DFT results

Crystal, System, Functional, Remark, NQCC C_Q for ¹⁷O [MHz]
amorphous ternary oxide containing gallium and zinc in a mole ratio of 1 to 5, "O atom (bonded to 1 Ga and 3 Zn; 3.09 Å from the defect) at an O vacancy holding two H (charge 0; as two H on metals; the missing O was bonded to 4 Zn; nearest metals Zn at 2.0 Å, Zn at 2.1 Å, Zn at 2.4 Å, Zn at 2.8 Å and Zn at 2.9 Å)", HSE06 on r2SCAN geometries, such values missed their lab check; a learned potential made the glass; includes a lasting rearrangement of the glass, 4.27